At the r2SCAN+U level, RbMnO2(100) (P-1, triclinic) (top layer Rb, then Rb and Rb) shows a surface energy γ of 0.51 J/m^2. According to r2SCAN meta-GGA, the (10-2) surface plane of urusovite (CuAlO(AsO4)) (top layer O, then O) has a surface energy γ of 0.79 J/m^2.